Compound, Space group, Theory, per-atom electron population of the occupied Rb(4p) states, Normalized first moment of the occupied Rb 4p projected density of states about the VBM [eV], per-atom electron population of the occupied Sn(5s) states, Normalized first moment of the occupied Sn 5s projected density of states about the VBM [eV], per-atom electron population of the occupied Sn(5p) states, Normalized first moment of the occupied Sn 5p projected density of states about the VBM [eV]
Rb2Sn(IO3)6, R-3, r2SCAN, 6.0, -7.93, 0.6, -7.19, 0.9, -4.73